HISS run on V_N–O complex near the interface of SiO2 with Si3N4, distance from interface 1 into the amorphous Si3N4: 0.7 Å (remark: one site in one model; a metastable level in HSE06; the same calculation in HSE06 missed its lab check) finished: thermodynamic transition level ε(+1/0) relative to the valence band maximum of amorphous Si3N4 = 4.00 eV, thermodynamic transition level ε(0/-1) relative to the valence band maximum of amorphous Si3N4 = 3.78 eV
TASK run on V_N near the a-Al2O3/a-Si3N4 interface, distance to interface 2 = 5.2 Å, in a-Si3N4, Si coordination number 3 (remark: one site in one model; one charge is only metastable; the same calculation in HSE06 missed its lab check) finished: thermodynamic transition level ε(+2/+1) relative to the valence band maximum of amorphous Si3N4 = -0.17 eV